Relaxed structures from a DFT study of Se on Si's site at the Lomer edge dislocation in Si (Fd-3m)

They can include metastable forms and reference structures, such as a clean host or a free molecule. Learned potentials proposed many of the starting structures, and made any amorphous part.

The defect in the dipole's cell (SeSi559), relaxed in r2SCAN:
560
Lattice="19.118 -19.3038 -1.9265 19.1181 19.3038 1.9234 0 0 15.3992" pbc="T T T"
Si 19.199 -17.254 -0.001
Si 21.217 -15.874 -0.001
Si 17.389 -15.848 -0.001
Si 19.637 -11.761 0.003
Si 23.493 -11.76 0.01
Si 15.904 -11.671 -0.008
Si 12.133 -11.552 -0.002
Si 21.572 -10.394 0.037
Si 25.454 -10.374 0.001
Si 10.199 -10.289 -0.001
Si 14.058 -10.287 -0.001
Si 17.813 -10.318 0.018
Si 8.275 -6.471 -0.001
Si 12.117 -6.466 0
Si 15.818 -6.297 0.012
Si 23.395 -6.173 -0.002
Si 27.346 -6.037 -0.002
Si 31.27 -6.035 -0.003
Si 10.194 -5.235 -0.001
Si 6.491 -5.024 -0.001
Si 13.893 -5.007 0.001
Si 17.538 -4.774 0.01
Si 21.419 -4.796 -0.011
Si 25.286 -4.741 -0.005
Si 33.334 -4.74 -0.003
Si 29.308 -4.572 -0.003
Si 9.003 -1.246 -0.001
Si 11.384 -1.239 0
Si 5.412 -0.768 0
Si 1.54 -0.712 0
Si 14.964 -0.746 0
Si 18.837 -0.699 -0.001
Si 22.711 -0.664 -0.001
Si 35.901 -0.669 -0.003
Si 26.659 -0.543 -0.002
Si 31.958 -0.544 -0.003
Si 19.491 -6.06 0.157
Si 18.848 -18.597 1.924
Si 17.579 -14.492 1.925
Si 21.401 -14.506 1.926
Si 23.409 -13.158 1.934
Si 19.534 -13.121 1.931
Si 15.835 -12.988 1.922
Si 10.196 -9.01 1.924
Si 14.05 -9.006 1.926
Si 17.778 -8.98 1.936
Si 21.56 -8.96 1.928
Si 25.452 -8.939 1.925
Si 29.311 -8.927 1.923
Si 8.263 -7.746 1.924
Si 12.127 -7.742 1.924
Si 15.891 -7.617 1.93
Si 19.627 -7.573 1.944
Si 23.475 -7.572 1.926
Si 27.375 -7.483 1.923
Si 10.197 -3.99 1.924
Si 6.584 -3.724 1.924
Si 13.81 -3.706 1.927
Si 17.375 -3.433 1.939
Si 21.202 -3.443 1.927
Si 25.155 -3.345 1.922
Si 33.459 -3.342 1.922
Si 29.307 -3.111 1.922
Si 8.505 -2.479 1.924
Si 11.882 -2.47 1.926
Si 4.987 -2.101 1.925
Si 15.392 -2.066 1.93
Si 19.193 -2.041 1.922
Si 23.044 -2.022 1.921
Si 35.567 -2.022 1.922
Si 27.051 -1.896 1.922
Si 31.564 -1.895 1.922
Si 7.943 1.892 1.924
Si 12.446 1.901 1.925
Si 3.941 2.016 1.925
Si 16.446 2.025 1.924
Si 20.302 2.054 1.923
Si 24.099 2.098 1.923
Si 34.519 2.098 1.922
Si 27.622 2.48 1.922
Si 31.001 2.48 1.923
Si 10.195 3.113 1.925
Si 6.048 3.336 1.925
Si 14.342 3.348 1.925
Si 18.286 3.441 1.924
Si 22.112 3.461 1.923
Si 25.698 3.721 1.923
Si 32.925 3.724 1.922
Si 29.312 3.994 1.922
Si 8.261 7.482 1.925
Si 12.13 7.485 1.924
Si 16.035 7.572 1.924
Si 19.878 7.564 1.923
Si 23.614 7.623 1.923
Si 27.384 7.749 1.922
Si 10.195 8.927 1.925
Si 14.055 8.937 1.924
Si 17.954 8.957 1.924
Si 21.724 8.984 1.923
Si 25.458 9.01 1.923
Si 23.681 12.993 1.923
Si 16.109 13.137 1.924
Si 19.975 13.108 1.923
Si 18.111 14.496 1.924
Si 21.928 14.486 1.923
Si 19.197 -17.254 3.849
Si 21.216 -15.874 3.85
Si 17.388 -15.847 3.85
Si 15.894 -11.68 3.85
Si 19.631 -11.744 3.849
Si 23.475 -11.741 3.848
Si 12.127 -11.555 3.849
Si 25.452 -10.373 3.848
Si 10.195 -10.29 3.849
Si 8.275 -6.472 3.849
Si 12.119 -6.467 3.849
Si 27.348 -6.035 3.848
Si 31.272 -6.034 3.847
Si 10.195 -5.236 3.849
Si 6.49 -5.025 3.849
Si 13.899 -5.014 3.848
Si 17.58 -4.809 3.848
Si 21.401 -4.81 3.85
Si 25.289 -4.74 3.848
Si 33.334 -4.74 3.847
Si 29.31 -4.571 3.847
Si 9.003 -1.246 3.849
Si 5.412 -0.768 3.85
Si 1.54 -0.712 3.85
Si 18.837 -0.702 3.849
Si 22.709 -0.666 3.848
Si 35.901 -0.669 3.847
Si 26.658 -0.544 3.847
Si 31.958 -0.544 3.847
Si 7.547 0.543 3.85
Si 20.651 0.713 3.848
Si 24.523 0.763 3.847
Si 34.094 0.765 3.847
Si 28.119 1.244 3.846
Si 30.502 1.246 3.847
Si 10.193 4.575 3.849
Si 14.214 4.745 3.849
Si 18.107 4.812 3.848
Si 21.926 4.817 3.848
Si 25.608 5.023 3.848
Si 33.021 5.029 3.844
Si 29.315 5.241 3.846
Si 8.235 6.034 3.85
Si 12.155 6.038 3.849
Si 16.107 6.171 3.849
Si 19.974 6.197 3.848
Si 23.679 6.31 3.847
Si 27.392 6.473 3.847
Si 31.236 6.476 3.846
Si 17.954 10.348 3.849
Si 21.723 10.32 3.848
Si 25.458 10.294 3.848
Si 14.055 10.371 3.849
Si 16.036 11.735 3.849
Si 19.878 11.741 3.848
Si 23.613 11.68 3.847
Si 12.128 11.822 3.849
Si 22.118 15.842 3.848
Si 18.29 15.867 3.849
Si 20.308 17.248 3.848
Si 21.557 -10.354 3.851
Si 14.051 -10.292 3.85
Si 17.786 -10.324 3.855
Si 15.827 -6.301 3.852
Si 19.532 -6.186 3.854
Si 23.398 -6.168 3.851
Si 11.383 -1.238 3.851
Si 14.962 -0.745 3.854
Si 12.835 0.556 3.854
Si 3.604 0.664 3.85
Si 16.779 0.675 3.851
Si 6.181 4.726 3.855
Si 18.846 -18.598 5.773
Si 17.579 -14.489 5.773
Si 21.397 -14.501 5.773
Si 19.533 -13.114 5.773
Si 23.399 -13.143 5.773
Si 15.827 -12.996 5.773
Si 10.197 -9.009 5.774
Si 14.052 -9.006 5.773
Si 17.787 -8.979 5.773
Si 21.559 -8.961 5.773
Si 25.452 -8.939 5.772
Si 29.311 -8.927 5.772
Si 8.263 -7.747 5.774
Si 12.128 -7.743 5.773
Si 15.896 -7.619 5.773
Si 19.637 -7.567 5.773
Si 23.475 -7.574 5.773
Si 27.376 -7.484 5.772
Si 10.197 -3.991 5.773
Si 6.583 -3.725 5.774
Si 13.808 -3.712 5.773
Si 17.386 -3.452 5.773
Si 21.211 -3.435 5.773
Si 25.157 -3.342 5.772
Si 33.46 -3.342 5.772
Si 29.308 -3.11 5.772
Si 8.505 -2.48 5.773
Si 11.882 -2.473 5.774
Si 4.987 -2.101 5.774
Si 15.399 -2.083 5.773
Si 19.194 -2.045 5.773
Si 23.051 -2.018 5.773
Si 35.566 -2.022 5.772
Si 27.052 -1.894 5.773
Si 31.564 -1.894 5.772
Si 7.944 1.889 5.777
Si 12.439 1.907 5.773
Si 3.94 2.016 5.776
Si 16.443 2.029 5.773
Si 20.299 2.056 5.773
Si 24.099 2.095 5.773
Si 34.518 2.098 5.772
Si 27.622 2.479 5.771
Si 31.001 2.481 5.771
Si 10.192 3.117 5.774
Si 6.05 3.332 5.778
Si 14.339 3.351 5.774
Si 18.284 3.443 5.773
Si 22.112 3.46 5.773
Si 25.697 3.719 5.772
Si 32.925 3.725 5.769
Si 29.311 3.994 5.771
Si 8.259 7.482 5.774
Si 12.129 7.484 5.774
Si 16.034 7.572 5.774
Si 19.878 7.564 5.773
Si 23.612 7.623 5.772
Si 27.381 7.748 5.772
Si 10.194 8.927 5.774
Si 14.055 8.937 5.774
Si 17.953 8.957 5.774
Si 21.723 8.984 5.773
Si 25.456 9.01 5.773
Si 23.681 12.993 5.772
Si 16.109 13.137 5.774
Si 19.975 13.108 5.773
Si 18.111 14.497 5.773
Si 21.928 14.486 5.773
Si 19.197 -17.254 7.697
Si 21.216 -15.874 7.695
Si 17.388 -15.847 7.696
Si 15.894 -11.68 7.697
Si 19.631 -11.744 7.697
Si 23.475 -11.74 7.697
Si 12.127 -11.555 7.698
Si 21.557 -10.354 7.695
Si 25.452 -10.372 7.697
Si 10.195 -10.29 7.698
Si 14.051 -10.292 7.696
Si 17.786 -10.324 7.692
Si 8.276 -6.472 7.699
Si 12.119 -6.466 7.698
Si 15.827 -6.301 7.694
Si 19.532 -6.186 7.691
Si 23.399 -6.168 7.694
Si 27.349 -6.035 7.697
Si 31.272 -6.035 7.697
Si 10.195 -5.236 7.699
Si 6.491 -5.025 7.699
Si 13.899 -5.013 7.698
Si 17.581 -4.81 7.698
Si 21.401 -4.81 7.696
Si 25.289 -4.74 7.697
Si 33.334 -4.74 7.697
Si 29.31 -4.571 7.697
Si 9.003 -1.25 7.698
Si 11.383 -1.238 7.697
Si 5.412 -0.769 7.699
Si 1.539 -0.713 7.7
Si 14.961 -0.744 7.691
Si 18.837 -0.702 7.698
Si 22.709 -0.665 7.698
Si 35.9 -0.668 7.697
Si 26.659 -0.543 7.698
Si 31.957 -0.544 7.697
Si 7.548 0.539 7.699
Si 12.835 0.556 7.693
Si 3.604 0.662 7.699
Si 16.779 0.675 7.695
Si 20.651 0.713 7.697
Si 24.523 0.763 7.699
Si 34.092 0.765 7.697
Si 28.12 1.246 7.697
Si 30.503 1.248 7.698
Si 10.192 4.576 7.699
Si 6.174 4.735 7.699
Si 14.214 4.745 7.699
Si 18.107 4.812 7.698
Si 21.925 4.817 7.698
Si 25.606 5.022 7.697
Si 33.016 5.024 7.697
Si 29.312 5.239 7.697
Si 8.233 6.035 7.699
Si 12.154 6.038 7.699
Si 16.107 6.171 7.699
Si 19.973 6.197 7.698
Si 23.678 6.31 7.697
Si 27.39 6.472 7.697
Si 31.233 6.473 7.697
Si 17.954 10.348 7.699
Si 21.723 10.32 7.698
Si 25.457 10.294 7.698
Si 14.055 10.371 7.699
Si 16.036 11.735 7.699
Si 19.878 11.741 7.698
Si 23.613 11.68 7.697
Si 12.129 11.822 7.699
Si 22.118 15.842 7.698
Si 18.29 15.867 7.698
Si 20.307 17.248 7.698
Si 18.848 -18.597 9.622
Si 17.579 -14.492 9.621
Si 21.401 -14.506 9.62
Si 23.408 -13.158 9.611
Si 19.534 -13.121 9.614
Si 15.835 -12.988 9.625
Si 10.196 -9.01 9.623
Si 14.05 -9.006 9.62
Si 17.778 -8.979 9.61
Si 21.559 -8.96 9.618
Si 25.452 -8.939 9.62
Si 29.311 -8.928 9.622
Si 8.263 -7.746 9.624
Si 12.127 -7.742 9.622
Si 15.89 -7.617 9.616
Si 19.627 -7.573 9.601
Si 23.474 -7.572 9.619
Si 27.375 -7.483 9.622
Si 10.198 -3.99 9.623
Si 6.584 -3.725 9.624
Si 13.811 -3.705 9.62
Si 17.374 -3.432 9.606
Si 21.201 -3.443 9.618
Si 25.155 -3.345 9.622
Si 33.459 -3.342 9.622
Si 29.307 -3.11 9.622
Si 8.505 -2.48 9.624
Si 11.883 -2.471 9.622
Si 4.987 -2.101 9.624
Si 15.392 -2.065 9.614
Si 19.193 -2.041 9.624
Si 23.044 -2.021 9.624
Si 35.566 -2.022 9.622
Si 27.051 -1.896 9.623
Si 31.563 -1.894 9.622
Si 7.945 1.889 9.621
Si 12.446 1.901 9.622
Si 3.941 2.016 9.623
Si 16.446 2.025 9.622
Si 20.302 2.054 9.623
Si 24.099 2.099 9.623
Si 34.518 2.098 9.621
Si 27.623 2.48 9.622
Si 31.001 2.481 9.624
Si 10.195 3.113 9.622
Si 6.051 3.333 9.62
Si 14.342 3.348 9.622
Si 18.286 3.441 9.622
Si 22.112 3.461 9.623
Si 25.698 3.721 9.623
Si 32.925 3.726 9.624
Si 29.312 3.995 9.623
Si 8.259 7.482 9.624
Si 12.129 7.485 9.623
Si 16.034 7.572 9.623
Si 19.878 7.564 9.623
Si 23.612 7.623 9.622
Si 27.381 7.748 9.622
Si 10.194 8.928 9.623
Si 14.055 8.937 9.623
Si 17.953 8.957 9.623
Si 21.723 8.984 9.623
Si 25.457 9.01 9.622
Si 23.681 12.993 9.622
Si 16.109 13.137 9.624
Si 19.975 13.108 9.623
Si 18.111 14.496 9.623
Si 21.928 14.486 9.623
Si 19.49 -6.055 11.383
Si 19.199 -17.254 11.547
Si 21.217 -15.874 11.546
Si 17.389 -15.848 11.546
Si 19.638 -11.762 11.543
Si 23.493 -11.758 11.536
Si 12.133 -11.552 11.549
Si 21.571 -10.393 11.51
Si 25.455 -10.375 11.543
Si 10.199 -10.289 11.549
Si 14.058 -10.287 11.547
Si 17.813 -10.318 11.528
Si 8.275 -6.472 11.549
Si 12.118 -6.466 11.547
Si 15.818 -6.297 11.534
Si 23.394 -6.172 11.547
Si 27.346 -6.036 11.547
Si 31.27 -6.035 11.547
Si 10.195 -5.235 11.549
Si 6.49 -5.025 11.549
Si 13.893 -5.007 11.545
Si 17.537 -4.772 11.534
Si 25.286 -4.74 11.55
Si 33.334 -4.74 11.547
Si 29.308 -4.571 11.547
Si 9.003 -1.246 11.548
Si 11.384 -1.239 11.548
Si 5.412 -0.768 11.549
Si 1.54 -0.712 11.549
Si 14.964 -0.746 11.546
Si 18.837 -0.699 11.548
Si 22.711 -0.664 11.547
Si 35.901 -0.669 11.546
Si 26.659 -0.543 11.547
Si 31.958 -0.544 11.547
Si 7.547 0.543 11.548
Si 12.838 0.553 11.547
Si 3.604 0.664 11.549
Si 16.781 0.674 11.548
Si 20.653 0.713 11.548
Si 24.524 0.765 11.547
Si 34.094 0.765 11.546
Si 28.119 1.246 11.547
Si 30.502 1.246 11.548
Si 10.195 4.572 11.547
Si 6.181 4.726 11.543
Si 14.216 4.744 11.547
Si 18.108 4.811 11.548
Si 21.925 4.818 11.548
Si 25.608 5.024 11.548
Si 29.315 5.241 11.548
Si 8.236 6.032 11.547
Si 12.156 6.037 11.547
Si 16.108 6.17 11.548
Si 19.974 6.197 11.548
Si 23.68 6.31 11.547
Si 27.392 6.474 11.548
Si 31.237 6.476 11.547
Si 17.954 10.348 11.548
Si 21.723 10.32 11.548
Si 25.458 10.294 11.547
Si 14.055 10.371 11.548
Si 16.036 11.735 11.548
Si 19.878 11.741 11.548
Si 23.613 11.68 11.547
Si 12.128 11.821 11.549
Si 22.118 15.842 11.548
Si 18.29 15.867 11.548
Si 20.308 17.248 11.548
Si 15.904 -11.671 11.555
Si 21.42 -4.795 11.555
Si 33.022 5.03 11.55
Si 18.848 -18.597 13.473
Si 17.58 -14.493 13.472
Si 21.402 -14.506 13.472
Si 19.535 -13.121 13.473
Si 23.401 -13.145 13.472
Si 15.834 -12.992 13.473
Si 21.722 -9.133 13.474
Si 10.207 -9.008 13.474
Si 14.07 -9.004 13.473
Si 17.729 -9.018 13.473
Si 25.451 -8.948 13.471
Si 29.313 -8.93 13.472
Si 8.269 -7.746 13.474
Si 12.14 -7.738 13.473
Si 15.901 -7.583 13.473
Si 23.484 -7.572 13.472
Se 19.665 -7.538 13.471
Si 27.375 -7.486 13.472
Si 10.198 -3.989 13.473
Si 6.584 -3.723 13.474
Si 13.809 -3.709 13.473
Si 17.376 -3.436 13.472
Si 21.21 -3.431 13.472
Si 25.155 -3.343 13.472
Si 33.46 -3.342 13.472
Si 29.308 -3.11 13.472
Si 8.506 -2.478 13.473
Si 11.883 -2.47 13.474
Si 4.987 -2.1 13.474
Si 15.393 -2.072 13.472
Si 19.193 -2.039 13.473
Si 23.053 -2.017 13.472
Si 35.567 -2.022 13.471
Si 27.052 -1.894 13.472
Si 31.564 -1.895 13.472
Si 7.943 1.892 13.474
Si 12.446 1.901 13.473
Si 3.941 2.016 13.474
Si 16.445 2.026 13.473
Si 20.301 2.055 13.472
Si 24.1 2.098 13.473
Si 34.519 2.098 13.471
Si 27.622 2.48 13.472
Si 31.001 2.48 13.473
Si 10.195 3.114 13.473
Si 6.048 3.336 13.473
Si 14.341 3.35 13.473
Si 18.286 3.442 13.473
Si 22.112 3.461 13.473
Si 25.698 3.721 13.472
Si 32.925 3.724 13.472
Si 29.312 3.994 13.472
Si 8.262 7.48 13.472
Si 12.131 7.484 13.473
Si 16.036 7.571 13.473
Si 19.878 7.564 13.473
Si 23.614 7.623 13.472
Si 27.384 7.749 13.473
Si 10.196 8.927 13.473
Si 14.056 8.936 13.473
Si 17.954 8.957 13.473
Si 21.724 8.984 13.473
Si 25.459 9.01 13.473
Si 23.681 12.993 13.473
Si 16.108 13.137 13.473
Si 19.975 13.108 13.473
Si 18.11 14.496 13.473
Si 21.928 14.486 13.473
Si 7.547 0.543 15.399
Si 12.838 0.553 15.399
Si 3.604 0.664 15.399
Si 16.781 0.674 15.397
Si 20.653 0.713 15.397
Si 24.524 0.765 15.398
Si 34.094 0.765 15.396
Si 28.119 1.245 15.396
Si 30.502 1.246 15.397
Si 10.194 4.573 15.399
Si 6.176 4.733 15.399
Si 14.215 4.744 15.399
Si 18.108 4.811 15.398
Si 21.925 4.818 15.398
Si 25.608 5.024 15.397
Si 33.02 5.027 15.397
Si 29.315 5.241 15.397
Si 8.234 6.034 15.399
Si 12.155 6.037 15.399
Si 16.108 6.17 15.399
Si 19.974 6.197 15.398
Si 23.68 6.31 15.397
Si 27.392 6.473 15.397
Si 31.236 6.475 15.396
Si 17.955 10.348 15.398
Si 21.725 10.32 15.397
Si 25.462 10.294 15.397
Si 14.056 10.371 15.398
Si 16.036 11.734 15.398
Si 19.879 11.741 15.398
Si 23.616 11.68 15.397
Si 12.129 11.821 15.398
Si 22.118 15.842 15.398
Si 18.29 15.867 15.398
Si 20.308 17.248 15.397
